Relaxed structures from a DFT study of CH adsorbed on Ir(111) precovered with 5.8 CH3C per nm²

They can include metastable forms and reference structures, such as a clean host or a free molecule. Learned potentials proposed many of the starting structures, and made any amorphous part.

A slab (C13H19Ir96), relaxed in rev-vdW-DF2 with the first 64 atoms held:
128
Lattice="10.9144 0 0 -5.4572 9.4522 0 0 0 27.5" pbc="T T F"
Ir 1.364 0.788 6
Ir 4.093 0.788 6
Ir 6.822 0.788 6
Ir 9.55 0.788 6
Ir 0 3.151 6
Ir 2.729 3.151 6
Ir 5.457 3.151 6
Ir 8.186 3.151 6
Ir -1.364 5.514 6
Ir 1.364 5.514 6
Ir 4.093 5.514 6
Ir 6.822 5.514 6
Ir -2.729 7.877 6
Ir 0 7.877 6
Ir 2.729 7.877 6
Ir 5.457 7.877 6
Ir 0 0 8.228
Ir 2.729 0 8.228
Ir 5.457 0 8.228
Ir 8.186 0 8.228
Ir -1.364 2.363 8.228
Ir 1.364 2.363 8.228
Ir 4.093 2.363 8.228
Ir 6.822 2.363 8.228
Ir -2.729 4.726 8.228
Ir 0 4.726 8.228
Ir 2.729 4.726 8.228
Ir 5.457 4.726 8.228
Ir -4.093 7.089 8.228
Ir -1.364 7.089 8.228
Ir 1.364 7.089 8.228
Ir 4.093 7.089 8.228
Ir 0 1.575 10.456
Ir 2.729 1.575 10.456
Ir 5.457 1.575 10.456
Ir 8.186 1.575 10.456
Ir -1.364 3.938 10.456
Ir 1.364 3.938 10.456
Ir 4.093 3.938 10.456
Ir 6.822 3.938 10.456
Ir -2.729 6.301 10.456
Ir 0 6.301 10.456
Ir 2.729 6.301 10.456
Ir 5.457 6.301 10.456
Ir -4.093 8.665 10.456
Ir -1.364 8.665 10.456
Ir 1.364 8.665 10.456
Ir 4.093 8.665 10.456
Ir 1.364 0.788 12.684
Ir 4.093 0.788 12.684
Ir 6.822 0.788 12.684
Ir 9.55 0.788 12.684
Ir 0 3.151 12.684
Ir 2.729 3.151 12.684
Ir 5.457 3.151 12.684
Ir 8.186 3.151 12.684
Ir -1.364 5.514 12.684
Ir 1.364 5.514 12.684
Ir 4.093 5.514 12.684
Ir 6.822 5.514 12.684
Ir -2.729 7.877 12.684
Ir 0 7.877 12.684
Ir 2.729 7.877 12.684
Ir 5.457 7.877 12.684
Ir 5.47 0.009 14.883
Ir 10.907 0.004 14.886
Ir -1.355 2.364 14.881
Ir 1.364 2.364 14.881
Ir 4.088 2.364 14.879
Ir 6.832 2.368 14.933
Ir -0.009 4.716 14.926
Ir 2.732 4.718 14.921
Ir 5.46 4.724 14.863
Ir 8.178 4.716 14.874
Ir -4.094 7.091 14.929
Ir -1.371 7.083 14.889
Ir 1.37 7.081 14.889
Ir 4.101 7.09 14.867
Ir -2.718 9.449 14.899
Ir 2.731 9.446 14.912
Ir 0.064 1.536 17.148
Ir 4.16 3.897 17.14
Ir 6.83 4.011 17.126
Ir 5.418 6.261 17.14
Ir 4.146 8.624 17.138
Ir 8.195 1.518 17.234
Ir 2.721 1.594 17.169
Ir 1.381 3.96 17.175
Ir 0.084 6.315 17.16
Ir -1.354 8.582 17.154
Ir -4.045 8.692 17.183
Ir 1.32 8.706 17.155
Ir 5.482 1.557 17.266
Ir -1.361 3.925 17.251
Ir -2.718 6.317 17.258
Ir 2.732 6.296 17.267
C -1.274 2.273 18.445
C 6.841 0.722 18.539
C 4.054 2.388 18.47
C 8.128 4.715 18.5
C 1.338 5.481 18.509
C 4.164 7.108 18.471
C -2.709 7.947 18.506
H -1.231 2.242 19.543
C 6.881 0.616 20.023
C 3.97 2.482 19.956
C 8.01 4.633 19.982
C 1.214 5.45 19.994
C 4.278 7.143 19.957
C -2.668 8.058 19.991
H 7.826 0.148 20.347
H 3.014 2.943 20.252
H 7.967 3.581 20.312
H 0.338 4.848 20.288
H 7.087 5.134 20.32
H 5.147 7.749 20.258
H -2.72 9.117 20.292
H 6.043 0.001 20.394
H 4.028 1.485 20.421
H 4.796 3.097 20.354
H 4.399 6.122 20.362
H 1.089 6.469 20.398
H -1.735 7.624 20.392
H 3.376 7.586 20.41
H 6.812 1.611 20.495
H 2.109 5.003 20.457
H -2.045 5.115 20.479
H -3.52 7.531 20.452

A slab (C13H19Ir96), relaxed in rev-vdW-DF2 with the first 64 atoms held:
128
Lattice="10.9144 0 0 -5.4572 9.4522 0 0 0 27.5" pbc="T T F"
Ir 1.364 0.788 6
Ir 4.093 0.788 6
Ir 6.822 0.788 6
Ir 9.55 0.788 6
Ir 0 3.151 6
Ir 2.729 3.151 6
Ir 5.457 3.151 6
Ir 8.186 3.151 6
Ir -1.364 5.514 6
Ir 1.364 5.514 6
Ir 4.093 5.514 6
Ir 6.822 5.514 6
Ir -2.729 7.877 6
Ir 0 7.877 6
Ir 2.729 7.877 6
Ir 5.457 7.877 6
Ir 0 0 8.228
Ir 2.729 0 8.228
Ir 5.457 0 8.228
Ir 8.186 0 8.228
Ir -1.364 2.363 8.228
Ir 1.364 2.363 8.228
Ir 4.093 2.363 8.228
Ir 6.822 2.363 8.228
Ir -2.729 4.726 8.228
Ir 0 4.726 8.228
Ir 2.729 4.726 8.228
Ir 5.457 4.726 8.228
Ir -4.093 7.089 8.228
Ir -1.364 7.089 8.228
Ir 1.364 7.089 8.228
Ir 4.093 7.089 8.228
Ir 0 1.575 10.456
Ir 2.729 1.575 10.456
Ir 5.457 1.575 10.456
Ir 8.186 1.575 10.456
Ir -1.364 3.938 10.456
Ir 1.364 3.938 10.456
Ir 4.093 3.938 10.456
Ir 6.822 3.938 10.456
Ir -2.729 6.301 10.456
Ir 0 6.301 10.456
Ir 2.729 6.301 10.456
Ir 5.457 6.301 10.456
Ir -4.093 8.665 10.456
Ir -1.364 8.665 10.456
Ir 1.364 8.665 10.456
Ir 4.093 8.665 10.456
Ir 1.364 0.788 12.684
Ir 4.093 0.788 12.684
Ir 6.822 0.788 12.684
Ir 9.55 0.788 12.684
Ir 0 3.151 12.684
Ir 2.729 3.151 12.684
Ir 5.457 3.151 12.684
Ir 8.186 3.151 12.684
Ir -1.364 5.514 12.684
Ir 1.364 5.514 12.684
Ir 4.093 5.514 12.684
Ir 6.822 5.514 12.684
Ir -2.729 7.877 12.684
Ir 0 7.877 12.684
Ir 2.729 7.877 12.684
Ir 5.457 7.877 12.684
Ir 2.728 0 14.912
Ir -1.36 2.365 14.911
Ir 1.374 2.357 14.87
Ir 4.084 2.36 14.881
Ir 6.831 2.357 14.896
Ir -2.725 4.723 14.872
Ir 0.001 4.727 14.899
Ir 2.732 4.724 14.933
Ir 5.456 4.735 14.881
Ir -4.093 7.089 14.912
Ir -1.364 7.089 14.919
Ir 1.364 7.088 14.899
Ir 4.103 7.083 14.87
Ir 2.729 9.447 14.911
Ir -5.455 9.451 14.921
Ir 0.005 9.451 14.872
Ir 2.708 1.624 17.135
Ir 4.181 3.888 17.075
Ir -1.399 3.964 17.135
Ir 0.077 6.257 17.147
Ir 5.405 6.295 17.134
Ir 1.324 8.682 17.136
Ir 8.23 1.55 17.167
Ir 0.001 1.563 17.234
Ir 5.458 1.608 17.152
Ir 6.794 3.922 17.152
Ir -4.014 8.618 17.163
Ir 4.104 8.67 17.234
Ir 1.361 3.943 17.275
Ir -2.724 6.304 17.259
Ir 2.723 6.302 17.275
Ir -1.364 8.659 17.259
C 5.521 0.062 18.457
C 9.527 0.801 18.509
C 1.408 2.317 18.507
C 8.165 4.64 18.457
C 4.155 7.074 18.507
C -2.736 7.881 18.549
C 1.333 5.531 18.552
H 9.503 0.814 19.607
C 5.65 0.167 19.939
C 8.14 4.477 19.939
C 1.45 2.218 19.991
C 1.22 5.598 20.034
C 4.262 7.087 19.99
C -2.764 7.899 20.036
H 6.601 0.662 20.197
H 8.195 3.406 20.198
H 1.398 1.161 20.301
H 5.152 7.659 20.3
H 4.825 0.763 20.365
H 0.592 2.745 20.443
H 2.381 2.655 20.39
H 7.207 4.887 20.363
H -1.922 4.996 20.41
H 0.295 5.102 20.372
H 4.348 6.062 20.388
H 1.19 6.647 20.371
H -3.658 7.381 20.42
H -1.876 7.39 20.448
H 3.377 7.567 20.443
H 0.176 8.621 20.41
H -2.768 8.932 20.417
H 2.074 5.104 20.526

A slab (C13H19Ir96), relaxed in rev-vdW-DF2 with the first 64 atoms held:
128
Lattice="10.9144 0 0 -5.4572 9.4522 0 0 0 27.5" pbc="T T F"
Ir 1.364 0.788 6
Ir 4.093 0.788 6
Ir 6.822 0.788 6
Ir 9.55 0.788 6
Ir 0 3.151 6
Ir 2.729 3.151 6
Ir 5.457 3.151 6
Ir 8.186 3.151 6
Ir -1.364 5.514 6
Ir 1.364 5.514 6
Ir 4.093 5.514 6
Ir 6.822 5.514 6
Ir -2.729 7.877 6
Ir 0 7.877 6
Ir 2.729 7.877 6
Ir 5.457 7.877 6
Ir 0 0 8.228
Ir 2.729 0 8.228
Ir 5.457 0 8.228
Ir 8.186 0 8.228
Ir -1.364 2.363 8.228
Ir 1.364 2.363 8.228
Ir 4.093 2.363 8.228
Ir 6.822 2.363 8.228
Ir -2.729 4.726 8.228
Ir 0 4.726 8.228
Ir 2.729 4.726 8.228
Ir 5.457 4.726 8.228
Ir -4.093 7.089 8.228
Ir -1.364 7.089 8.228
Ir 1.364 7.089 8.228
Ir 4.093 7.089 8.228
Ir 0 1.575 10.456
Ir 2.729 1.575 10.456
Ir 5.457 1.575 10.456
Ir 8.186 1.575 10.456
Ir -1.364 3.938 10.456
Ir 1.364 3.938 10.456
Ir 4.093 3.938 10.456
Ir 6.822 3.938 10.456
Ir -2.729 6.301 10.456
Ir 0 6.301 10.456
Ir 2.729 6.301 10.456
Ir 5.457 6.301 10.456
Ir -4.093 8.665 10.456
Ir -1.364 8.665 10.456
Ir 1.364 8.665 10.456
Ir 4.093 8.665 10.456
Ir 1.364 0.788 12.684
Ir 4.093 0.788 12.684
Ir 6.822 0.788 12.684
Ir 9.55 0.788 12.684
Ir 0 3.151 12.684
Ir 2.729 3.151 12.684
Ir 5.457 3.151 12.684
Ir 8.186 3.151 12.684
Ir -1.364 5.514 12.684
Ir 1.364 5.514 12.684
Ir 4.093 5.514 12.684
Ir 6.822 5.514 12.684
Ir -2.729 7.877 12.684
Ir 0 7.877 12.684
Ir 2.729 7.877 12.684
Ir 5.457 7.877 12.684
Ir 0.005 0.002 14.878
Ir 5.451 -0.001 14.891
Ir 1.378 2.363 14.889
Ir 4.099 2.377 14.925
Ir 6.83 2.372 14.885
Ir 9.55 2.354 14.897
Ir -2.721 4.725 14.93
Ir 0.011 4.733 14.882
Ir 2.729 4.724 14.884
Ir 5.45 4.738 14.874
Ir -4.091 7.091 14.867
Ir -1.359 7.08 14.868
Ir 1.366 7.087 14.912
Ir 4.101 7.075 14.939
Ir 2.737 9.439 14.885
Ir -2.732 9.451 14.919
Ir 5.458 1.492 17.15
Ir 1.331 3.907 17.142
Ir -0.035 6.274 17.137
Ir 5.539 6.261 17.14
Ir -2.719 6.357 17.14
Ir -4.136 8.628 17.136
Ir 2.769 1.549 17.181
Ir 0.043 1.577 17.162
Ir 8.136 1.605 17.159
Ir -1.337 3.884 17.19
Ir 6.856 3.914 17.241
Ir 1.449 8.679 17.155
Ir 4.092 3.942 17.251
Ir 2.692 6.317 17.262
Ir -1.346 8.662 17.266
Ir 4.09 8.657 17.26
C 0.067 0.03 18.46
C 4.116 0.828 18.509
C 8.245 3.109 18.506
C 2.62 4.681 18.483
C 5.505 4.758 18.472
C -1.355 7.015 18.472
C 2.697 7.908 18.544
H 5.497 4.818 19.57
C 0.2 0.067 19.945
C 4.205 0.945 19.992
C 8.25 3.059 19.994
C 2.514 4.588 19.966
C -1.378 6.897 19.957
C 2.59 7.994 20.025
H 1.093 0.646 20.231
H 4.256 2.007 20.286
H 2.48 3.532 20.28
H 1.59 5.077 20.315
H -1.298 5.839 20.256
H 2.539 9.048 20.346
H 5.113 0.443 20.365
H 10.235 0.543 20.409
H 7.403 2.455 20.364
H 9.189 2.618 20.366
H 8.157 4.074 20.417
H -2.317 7.309 20.365
H -0.536 7.447 20.409
H 1.682 7.481 20.38
H 5.753 8.497 20.351
H 3.33 0.489 20.485
H 3.372 5.074 20.463
H 3.46 7.524 20.515
